Computed values

PET-MAD-S 1.6 (machine-learned potential) predicts that trigonal InPd6La2(10-11) surface (space group P-3m1, trigonal) (7.7 Å film) has a γ_surf of 1.04 J m-2.
mBEEF gives the (001) surface of MgY6Ru5 (space group Immm) (21.6 Å film) (remark: doubtful: it includes the strain energy of another functional's geometry) a γ_surf of 1.58 J m-2.
DFT-PBEsol predicts that orthorhombic Ag3CaSr(001) surface (space group Cmcm, orthorhombic) (9.3 Å film) has a γ_surf of 0.79 J m-2.
hybrid DFT (HSE06) gives the (0001) surface of ScVO3 (space group R-3) (9.3 Å film) (remark: doubtful: it includes the strain energy of another functional's geometry) a γ_surf of 1.46 J m-2.
MS-PBEl gives monoclinic VZr2N2(110) surface (space group C2/m, monoclinic) (8.2 Å film) (remark: doubtful: it includes the strain energy of another functional's geometry) a γ_surf of 2.55 J m-2.
DFT (r2SCAN) gives monoclinic Pt2CoFe(010) surface (space group Cm, monoclinic) (4.0 Å film) (remark: doubtful: it includes the strain energy of another functional's geometry) a γ_surf of 2.09 J m-2.
HSE03+SOC predicts that hexagonal Zn3S2Te(10-10) surface (space group P63mc, hexagonal) (10.3 Å film) (remark: doubtful: it includes the strain energy of another functional's geometry) has a γ_surf of 0.52 J m-2.
DFT (r2SCAN) predicts that orthorhombic Na2FrP(100) surface (space group Pmmn, orthorhombic) (9.9 Å film) has a γ_surf of 0.38 J m-2.
BLYP predicts that the (110) surface of MgNi2Al (space group Fm-3m) (10.3 Å film) (remark: doubtful: it includes the strain energy of another functional's geometry) has a γ_surf of 0.85 J m-2.
hybrid DFT (HSE06) predicts that the (010) surface of Hf6CoPd2 (space group Amm2) (20.6 Å film) (remark: doubtful: it includes the strain energy of another functional's geometry) has a γ_surf of 1.52 J m-2.
DFT (r2SCAN) gives tetragonal HfY2P3(100) surface (space group I4/mmm, tetragonal) (11.6 Å film) a γ_surf of 1.51 J m-2.
r²SCAN+rVV10 predicts that hexagonal AlNbZrC(11-20) surface (space group P-6m2, hexagonal) (6.3 Å film) has a γ_surf of 2.51 J m-2.
TM predicts that pyrite-type RhO2(111) surface (8.3 Å film) (remark: doubtful: it includes the strain energy of another functional's geometry) has a γ_surf of 1.66 J m-2.
r²SCAN+rVV10 gives orthorhombic Ni2B(001) surface (space group Pnma, orthorhombic) (12.5 Å film) a γ_surf of 2.69 J m-2.
DFT (r2SCAN) predicts that cubic InCo4S8(001) surface (space group F-43m, cubic) (9.6 Å film) (remark: doubtful: it includes the strain energy of another functional's geometry) has a γ_surf of 0.31 J m-2.
DFT-PBEsol predicts that the (100) surface of TaNb2O6 (space group P42/mnm) (9.8 Å film) has a γ_surf of 1.07 J m-2.
DFT (r2SCAN) predicts that tetragonal Al5PdCo4(110) surface (space group P4/mmm, tetragonal) (7.9 Å film) has a γ_surf of 2.28 J m-2.
r²SCAN+rVV10 gives L12 Ir3Ti(111) surface (11.1 Å film) a γ_surf of 3.13 J m-2.
DFT (r2SCAN) gives the (001) surface of TiSiO4 (space group P21/c) (9.5 Å film) a γ_surf of 1.22 J m-2.
PET-MAD-S 1.6 (machine-learned potential) gives monoclinic MoW8Nb2(001) surface (space group C2/m, monoclinic) (13.7 Å film) a γ_surf of 3.58 J m-2.
DFT (LDA) gives the (110) surface of Cs3BP2 (space group C2/c) (13.2 Å film) (remark: doubtful: it includes the strain energy of another functional's geometry) a γ_surf of 0.28 J m-2.
PET-OMat-S (machine-learned potential) predicts that tetragonal Pd2Pt3(110) surface (space group I4/mmm, tetragonal) (3.9 Å film) has a γ_surf of 1.77 J m-2.
DFT (r2SCAN) gives tetragonal Au4Nb(101) surface (space group I4/mmm, tetragonal) (8.6 Å film) a γ_surf of 1.41 J m-2.
hybrid DFT (HSE06) gives rhombohedral Cu2Ir3(10-11) surface (space group R-3m, rhombohedral) (9.2 Å film) (remark: doubtful: it includes the strain energy of another functional's geometry) a γ_surf of 2.58 J m-2.